Calculated properties

crystal & functional & result \\
\hline
O jump along Si³⁺–(SiH₂)_O–Si⁴⁺ at the SiO₂/Si(111) interface (model A, across, no. 22, θ(Si–O–Si) = 141°, strain ε = -2.4%) & r2SCAN (VASP, on a learned potential's structure) & formation energy relative to the atom in crystalline Si -1.10 eV; energy change in the hop -0.580 eV \\
Mg hopping along O-Si⁴⁺-O at a Si(001)/SiO2 interface, model A (around 15: Si-O-Si 140° and 139°) & PET-MAD (a learned potential) & formation energy relative to the atom in crystalline Si 0.276 eV; migration barrier 1.03 eV \\
Si diffusion step along Si⁰–Si³⁺–O in SiO₂/Si(110) interface model C (entry 76, d(Si–Si) = 2.32 Å, ∠Si–O–Si = 157°) at strain ε = -5.0% & PET-MAD (a learned potential) & formation energy relative to the atom in crystalline Si 3.63 eV; migration barrier 0.831 eV \\
Ge(Si3+ site)-O-Si4+ migration pathway of carbon in Si(110)/SiO₂ interface structure A (strain -0.1%, across #7, Si-O-Si = 134 deg) & PET-MAD (a learned potential) & formation energy relative to the atom in crystalline Si 3.32 eV; energy change in the hop 0.540 eV \\
N hop along O–Al_Si–O at Si(110)/SiO₂ (model A, site 29, Al at the Si⁴⁺ position, θ(Si–O–Si) = 143°, 157°) at strain ε = -1.2% & PET-MAD (a learned potential) & formation energy relative to the atom in crystalline Si 3.54 eV; energy change in the hop 0.646 eV \\
Si jump Si²⁺ → O → C with carbon in place of Si³⁺ in Si(110)/SiO₂ interface model D (across no. 12, Si-O-Si bond angle of 134°) & r2SCAN (CP2K, relaxed, arrangements: 3) & formation energy relative to the atom in crystalline Si 2.34 eV; energy change in the hop -1.04 eV \\
lead migration along the Ge-O-Sn bridge with germanium and tin each in place of one Si⁴⁺ in model A of amorphous SiO₂ (across 18: Si-O-Si angle of 132°) & PET-MAD (a learned potential) & formation energy relative to the atom in crystalline Si -0.523 eV; energy change in the hop -1.01 eV \\
single tellurium atom migrating along the O–Si⁴⁺–O linkage around site 17 (Si–O–Si angles 142° and 165°) at the model A Si(001)–SiO₂ interface subjected to -8.0% strain & PET-MAD (a learned potential) & formation energy relative to the atom in crystalline Si 3.66 eV; migration barrier 0 eV \\
Ba hopping along O-Si⁴⁺-O in amorphous SiO2, model A (around 5: Si-O-Si 119° and 156°) & PET-MAD (a learned potential) & formation energy relative to the atom in crystalline Si -3.92 eV; energy change in the hop -3.11 eV \\
boron migration via Si³⁺–Si³⁺–O in Si(001)/SiO₂ interface model B (entry 2, d(Si–Si) = 2.26 Å, ∠Si–O–Si = 125°) & r2SCAN (CP2K, on a learned potential's structure) & formation energy relative to the atom in crystalline Si 4.74 eV; energy change in the hop -2.97 eV \\
interfacial P jump along Si(III)-O-Si(III) in Si(111)/SiO₂ (structure A, across site 36, bridge angle 152°) & HSE06 & formation energy relative to the atom in crystalline Si 3.20 eV; energy change in the hop -0.101 eV; migration barrier 1.41 eV \\
single lead atom migrating along the O–Si⁴⁺–O linkage around site 35 (Si–O–Si angles 150° and 153°) at the model A Si(110)–SiO₂ interface subjected to +2.0% strain & PET-MAD (a learned potential) & formation energy relative to the atom in crystalline Si 1.73 eV; energy change in the hop 0.284 eV \\
As hopping along Si²⁺-Si³⁺-O at a Si(111)/SiO2 interface, model A (entry 72: Si-Si 2.28 Å, Si-O-Si 149°) at -7.0% strain & PET-MAD (a learned potential) & formation energy relative to the atom in crystalline Si 2.73 eV; energy change in the hop 1.46 eV \\
thick SiO₂/Si(001) interface (structure A, strained by +6.0%) with C moving from O via Si⁴⁺ to O-site NH (around site 18, Si-O-Si bridge angles 136° and 129°) & PET-MAD (a learned potential) & formation energy relative to the atom in crystalline Si 4.18 eV; migration barrier 2.53 eV \\
single germanium atom migrating along the O–Si⁴⁺–O linkage around site 20 (Si–O–Si angles 139° and 135°) at the model A Si(110)–SiO₂ interface subjected to -0.1% strain & PET-MAD (a learned potential) & formation energy relative to the atom in crystalline Si 4.69 eV; migration barrier 0 eV \\
N diffusion step along O-Si⁴⁺-O in a-SiO₂ (model A, site 79, θ(Si-O-Si) = 137°, 138°) & PET-MAD (a learned potential) & formation energy relative to the atom in crystalline Si 3.74 eV; energy change in the hop -0.169 eV \\
silicon diffusion via Si¹⁺-Ge-O (Ge on an interface Si¹⁺ site) at the SiO₂/Si(111) interface (model A, entry 16, Si-Si bond length 2.30 Å, Si-O-Si bond angle 135°) & PET-MAD (a learned potential) & formation energy relative to the atom in crystalline Si 0.522 eV; energy change in the hop 0.449 eV \\
C hopping along Si⁴⁺-O-Si⁴⁺ in amorphous SiO2, model A (across 1: Si-O-Si 119°) & PET-MAD (a learned potential) & formation energy relative to the atom in crystalline Si 3.88 eV; energy change in the hop 0.0753 eV \\
Si hopping along O-Si⁴⁺-NH(for O) at a Si(001)/SiO2 interface, model A (around 19: Si-O-Si 144° and 155°) & PET-MAD (a learned potential) & formation energy relative to the atom in crystalline Si 2.95 eV; energy change in the hop 0.654 eV \\
single Al hop via Si⁰-Si²⁺-O (Si(001)/SiO₂ interface, model A, entry #55, r(Si-Si) = 2.37 Å, θ(Si-O-Si) = 148°) & PET-MAD (a learned potential) & formation energy relative to the atom in crystalline Si 2.79 eV; energy change in the hop -1.70 eV \\
Sb hopping along Si³⁺-O-Si⁴⁺ at a rough Si(001)/SiO2 interface (across 28: Si-O-Si 163°) at +5.0% strain & PET-MAD (a learned potential) & formation energy relative to the atom in crystalline Si 4.89 eV; migration barrier 0.257 eV \\
lead diffusion via the Si¹⁺-O-Sn route with tin substituted for Si⁴⁺ in model A of the Si(110)/SiO₂ interface (across path 8, Si-O-Si bond angle 135°) at a strain of -0.1% & PET-MAD (a learned potential) & formation energy relative to the atom in crystalline Si -1.39 eV; energy change in the hop 0.821 eV \\
Rb hopping along Si⁰-Si²⁺-O at a Si(001)/SiO2 interface, model A (entry 12: Si-Si 2.33 Å, Si-O-Si 138°) & HSE06 (VASP, on relaxed structures) & formation energy relative to the atom in crystalline Si -3.36 eV; migration barrier 0.0708 eV \\
F hopping along Si³⁺-O-Si³⁺ at a Si(110)/SiO2 interface, model D (across 14: Si-O-Si 139°) & PET-MAD (a learned potential) & formation energy relative to the atom in crystalline Si -1.03 eV; energy change in the hop -0.560 eV \\
Na migration along O–Pb–O (Pb substituting for Si⁴⁺) in amorphous SiO₂ (model D, site 17, Si–O–Si angles 116° and 177°) & PET-MAD (a learned potential) & formation energy relative to the atom in crystalline Si -4.86 eV; energy change in the hop 0.333 eV \\
O–Si⁴⁺–O migration pathway of lithium around site 4 at the interface between Si(001) and SiO₂ (model A, Si–O–Si angles of 126° and 162°) & HSE06 & formation energy relative to the atom in crystalline Si -1.36 eV; migration barrier 0.857 eV \\
N hopping along Sn(for Si⁰)-Si¹⁺-S(for O) at a Si(111)/SiO2 interface, model A (entry 19: Si-Si 2.30 Å, Si-O-Si 135°) & PET-MAD (a learned potential) & formation energy relative to the atom in crystalline Si 0.508 eV; migration barrier 0.618 eV \\
Tl hopping along Si³⁺-Si³⁺-O in amorphous SiO2 with an oxygen vacancy (entry 2: Si-Si 2.32 Å, Si-O-Si 117°) at +0.2% strain & HSE06 & formation energy relative to the atom in crystalline Si 1.93 eV; energy change in the hop -2.52 eV; migration barrier 0.26 eV \\
C migration along S–Si⁴⁺–O (S substituting for O) at the Si(001)/SiO₂ interface under -3.0% strain (model B, around site 13, Si–O–Si angles 138° and 131°) & PET-MAD (a learned potential) & formation energy relative to the atom in crystalline Si 3.72 eV; energy change in the hop 1.05 eV \\
Si hop via Si(0)–Hf_Si–O, with Hf in place of Si(III), at the (110) Si/SiO₂ boundary (model A, entry no. 8: r_Si–Si = 2.34 Å, θ_Si–O–Si = 134°) & PET-MAD (a learned potential) & formation energy relative to the atom in crystalline Si 2.58 eV; energy change in the hop 0.567 eV \\
hop of one sulfur atom along the Si¹⁺–O–Si⁴⁺ linkage at the interface of (110)-oriented silicon with SiO₂ (model C, crossing path 10, Si–O–Si angle of 135°) & HSE06 (VASP, on relaxed structures) & formation energy relative to the atom in crystalline Si 0.908 eV; migration barrier 0.875 eV \\
Si hopping along O-Sn(for Si⁴⁺)-O in amorphous SiO2, model A (around 80: Si-O-Si 138° and 171°) & PET-MAD (a learned potential) & formation energy relative to the atom in crystalline Si 0.283 eV; energy change in the hop 2.83 eV \\